| formula | symmetry | system | theory | remark | result |
|---|---|---|---|---|---|
| aqueous Si–Ge oxidation reaction between H$_{2}$O$_{2}$ and the SiH(SiH$_{3}$)$_{2}$–GeH$_{3}$ molecular cluster model of SiGe | - | 1 M etchant, +3 explicit H2O, multi-step oxidation | ωB97M-V/C-PCM//B3LYP-D4 | this method missed its lab check; in ωB97M-V/SMD it lies below a neighboring minimum, so is no barrier from that side | Gibbs energy of the first transition state relative to the separated reactants (Si-O forms and 2 H transfers, 25 °C) 107.8 kJ/mol |
| aqueous cleavage of the As-O bond of As(OH)2-OAs(OH)2 (a cluster model of the native oxide of a III-V compound of As) by OH⁻ | - | explicit solvation by 3 further H2O, 1 mol dm⁻³ etchant, by an associative mechanism | ωB97M-V/SMD//B3LYP-D4 | this method missed its lab check; the change with temperature is unreliable | Gibbs energy barrier at 80 °C (largest rise from the reactants or any minimum reached first) 54.3 kJ/mol; log10 of the Eyring rate per bond in s⁻¹ (80 °C, 1 mol/L of etchant) 4.8 |
| bixbyite In2O3 | Ia-3 | Zn on In's site next to interstitial H, charge 0, C1 symmetry, local vibrational mode: the 3rd highest of 3, a bend or wag of H across its bond to O | r2SCAN meta-GGA | - | share of the mode's kinetic energy (on the defect's H) 0.96; share of the mode's kinetic energy (on an O 1.01 Å from the defect's H) 0.03; angle of the motion from a ⟨110⟩ direction (for the defect's H) 3 degrees |
| freestanding (010)-oriented Hf$_{0.5}$Zr$_{0.5}$O$_{2}$ thin film 6 cation layers thick, cut from the ferroelectric orthorhombic Pca2_1 phase | - | polarization along c, alternating Hf/Zr cation planes, 27 Å² surface cell with 2 O added per face in a peroxo configuration | r²SCAN+rVV10 | not checked against measurements | polar displacement in the film's middle as a share of the bulk's (along the bulk's direction) 99 %; polar displacement of the cations relative to the anions in the film's middle (in-plane magnitude) 0.286 Å; polar displacement of the cations relative to the anions in the film's middle (out-of-plane magnitude) 0.000 Å |
| SiC | P6$_{3}$mc, no. 186 | interstitial H at the double Shockley stacking fault (6,2) on (0001), 4H crystal, Zhdanov numbers ordered toward the Si face, Q = +1, vs. the same defect at its minimum-energy bulk position on the energetically favored side of the polar fault | r²SCAN (VASP) | not checked against measurements; a relaxation didn't converge; uncertain by about 0.01 eV from the potential step across the fault | site energy (4.8 Å from the fault's middle towards the anion face, beside 1 C) 0.003 eV; site energy (11.8 Å from the fault's middle towards the anion face, beside 1 C) 0.005 eV; site energy (13.4 Å from the fault's middle towards the cation face, beside 1 C) 0.263 eV; site energy (14.7 Å from the fault's middle towards the cation face, beside 1 C) 0.290 eV |
| •Si≡C3 defect near the interface of SiO$_{2}$ on polar-face 4H-SiC in model 3 | - | 0.6 Å into the 4H-SiC from interface 1, the Si face, (0001), of 4H-SiC against SiO2, total charge +1, reaction: Si-H + H in a bond of the channel → bare Si + H2 | HSE06 hybrid DFT | one path at one site in one model; this method missed its lab check | energy of the initial state relative to the neutral dangling bond alone, H2 in the gas and a hole at the valence edge of 4H-SiC -1.69 eV; energy of the transition state relative to the neutral dangling bond alone, H2 in the gas and a hole at the valence edge of 4H-SiC -0.59 eV; energy of the final state relative to the neutral dangling bond alone, H2 in the gas and a hole at the valence edge of 4H-SiC -1.65 eV |
| CCHCHC adsorbed on O-precovered Ir(211) with 5.5 O atoms per nm² | - | periodic surface cell of 1.09 square nanometres | rev-vdW-DF2 | - | shortest bond from adsorbate C to surface Ir 1.92 Å; longest C-C bond length within the adsorbate 1.44 Å; C-H bond length within the adsorbate 1.09 Å |
| the reaction SiH4* → SiH3* + H* on Cu(111) | - | - | harmonic transition-state theory on optB88-vdW//rev-vdW-DF2 | the same calculation in rev-vdW-DF2 missed its lab check on barriers | log10 of the forward rate constant in s⁻¹ (200 °C) 13.0; log10 of the forward rate constant in s⁻¹ (300 °C) 13.0; log10 of the forward rate constant in s⁻¹ (400 °C) 13.1; log10 of the backward rate constant in s⁻¹ (300 °C, per site at unit coverages) 8.8; log10 of the reaction probability per collision from the gas (300 °C) -0.9 |